DFT results

1. a single Mn adatom on Rh(111): transition-state theory on PBEsol (remark: the same calculation in r2SCAN+rVV10 missed its lab check on barriers; only a scale, as the barrier is under 3 kT) per-path rate constant for hopping in the lowest-barrier direction at 400 °C 2e+11 s⁻¹
2. a single Na adatom on Al(111): transition-state theory on PBEsol with r2SCAN+rVV10's prefactor (remark: the same calculation in r2SCAN+rVV10 missed its lab check on barriers; only a scale, as the barrier is under 3 kT) per-path rate constant for hopping in the lowest-barrier direction at 25 °C 7.2e+11 s⁻¹, per-path rate constant for hopping in the lowest-barrier direction at 100 °C 7.8e+11 s⁻¹, per-path rate constant for hopping in the lowest-barrier direction at 250 °C 8.5e+11 s⁻¹, per-path rate constant for hopping in the lowest-barrier direction at 400 °C 9e+11 s⁻¹
3. single Co adatom on Cu(111) with Sn in a quarter of its top layer: transition-state theory on r2SCAN+rVV10 (remark: not checked against measurements; the added element's arrangement is assumed) per-path rate constant for hopping in the lowest-barrier direction at 25 °C 25000 s⁻¹, per-path rate constant for hopping in the lowest-barrier direction at 100 °C 1.1e+06 s⁻¹, per-path rate constant for hopping in the lowest-barrier direction at 250 °C 7.4e+07 s⁻¹, per-path rate constant for hopping in the lowest-barrier direction at 400 °C 7.8e+08 s⁻¹
4. individual germanium adatom on the surface of monolayer 1T-HfS2: transition-state theory on HSE06//r2SCAN+rVV10 with r2SCAN+rVV10's prefactor (remark: the same calculation in r2SCAN+rVV10 missed its lab check on barriers; the program warned about an electronic state; may depend on the cell and k-mesh) per-path rate constant for hopping in the lowest-barrier direction at 25 °C 34000 s⁻¹, per-path rate constant for hopping in the lowest-barrier direction at 100 °C 1.4e+06 s⁻¹, per-path rate constant for hopping in the lowest-barrier direction at 250 °C 1e+08 s⁻¹, per-path rate constant for hopping in the lowest-barrier direction at 400 °C 1.1e+09 s⁻¹
5. single O adatom on clean GaAs(110): transition-state theory on HSE06//r2SCAN+rVV10 with r2SCAN+rVV10's prefactor (remark: the same calculation in r2SCAN+rVV10 missed its lab check on barriers; the saddle lies beneath the surface) per-path rate constant for hopping in the lowest-barrier direction at 25 °C 2.8e-26 s⁻¹, per-path rate constant for hopping in the lowest-barrier direction at 100 °C 1.5e-18 s⁻¹, per-path rate constant for hopping in the lowest-barrier direction at 250 °C 1e-09 s⁻¹, per-path rate constant for hopping in the lowest-barrier direction at 400 °C 8e-05 s⁻¹
6. a single In adatom on Zr(0001): transition-state theory on r2SCAN+rVV10 with PBEsol's prefactor (remark: this method missed its lab check on barriers; the slab's magnetism may be an artefact; only a scale, as the barrier is under 3 kT) per-path rate constant for hopping in the lowest-barrier direction at 250 °C 1.5e+11 s⁻¹, per-path rate constant for hopping in the lowest-barrier direction at 400 °C 2.6e+11 s⁻¹
7. a single Ti adatom on Ta(110) under 1.5% of biaxial compression: transition-state theory on PBEsol with r2SCAN+rVV10's prefactor (remark: not checked against measurements; functionals disagree on its spin) per-path rate constant for hopping in the lowest-barrier direction at 25 °C 1e+08 s⁻¹, per-path rate constant for hopping in the lowest-barrier direction at 100 °C 7.6e+08 s⁻¹, per-path rate constant for hopping in the lowest-barrier direction at 250 °C 7.2e+09 s⁻¹, per-path rate constant for hopping in the lowest-barrier direction at 400 °C 2.5e+10 s⁻¹
8. single Ag adatom on Ti(0001) with both in-plane lattice constants reduced by 1.5%: transition-state theory on PBEsol (remark: not checked against measurements; the program warned about an electronic state; only a scale, as the barrier is under 3 kT) per-path rate constant for hopping in the lowest-barrier direction at 25 °C 3.5e+11 s⁻¹, per-path rate constant for hopping in the lowest-barrier direction at 100 °C 4.7e+11 s⁻¹, per-path rate constant for hopping in the lowest-barrier direction at 250 °C 6.6e+11 s⁻¹, per-path rate constant for hopping in the lowest-barrier direction at 400 °C 7.9e+11 s⁻¹